Simulation summary

MnGa2 in P4/mmm
functional: optB88-vdW
N(E) within ~0.2 eV of EF: 0.459 states/eV per atom
average electron speed at the Fermi level: 4.390 10⁵ m/s
degree of spin polarisation around EF: -10.90 %
maximum spin magnetic moment on a single atom: 1.707 Bohr magnetons

TaTiCo2 in Pmmm, ordered Pmmm structure
functional: EAM (force field)
volume per atom: 14.2 A^3/atom

PbLaPSe in R3m
functional: LAK
heat of formation: -1.32 eV per atom

Ag4In3Sn3 in P2/c, in the Ni4In3Sn3 lattice
functional: DFT (r2SCAN)
calculated band gap: 0.00 eV

K2TeBrCl5 in I4mm, +1.2% uniaxial strain parallel to [100]
functional: hybrid DFT (HSE06)
remark: doubtful: this method may have relaxed the cell to another structure than the given one
calculated band gap: 3.22 eV

CaAuAs in P-6m2, -1.2% uniaxial strain parallel to [1-100]
functional: DFT (r2SCAN)
reflectivity R(λ = 589 nm): 41.27 %
n(589 nm): 3.889
extinction coefficient k at 589 nm: 1.608
n(193 nm): 1.597
extinction coefficient k at 193 nm: 1.434

MgZn7O8 in Cm, -0.8% biaxial strain parallel to (100)
functional: rigid-ion Morse (force field)
volume per atom: 11.6 A^3/atom

C8H6N2O2Te4 in P-1
functional: optB88-vdW
N(E) within ~0.4 eV of EF: 0.098 states/eV per atom

C4H4I2HgN2 in C2/c
functional: GLLB-SC
remark: doubtful
directional harmonic mean hole mass ⟨1/mh*⟩⁻¹: 0.911 m_0

KLaZrSnO6 in I-4, -2% biaxial strain parallel to (110)
functional: DFT (r2SCAN)
volume per atom: 13.2 A^3/atom

Na2BrI in P4/mmm
functional: DFT (PBEsol)
heat of formation: -1.54 eV per atom

BaAgAlH6 in F-43m
functional: DFT (PBEsol)
heat of formation: -0.19 eV per atom

SnO2 in I-42d
functional: BEEF-vdW
incompressibility: 15 GPa
measured: SnO2 (P42/mnm): bulk modulus 203 GPa (polycrystal, 293 K, adiabatic)

W2Mn3Au in P63/mmc
functional: hybrid DFT (HSE06)
calculated band gap: 0.00 eV

In4Ga2Se5S in P3m1
functional: B3PW91
calculated band gap: 1.54 eV

AlB2NSb2 in P3m1
functional: hybrid DFT (HSE06)
C33: 281.5 GPa
C44: 59.88 GPa
VRH Poisson's ratio: 0.221
isotropic aggregate VP: 6.448 km s⁻¹
transverse wave speed cT in a polycrystalline solid: 3.858 km s⁻¹
θD^el: 508.1 K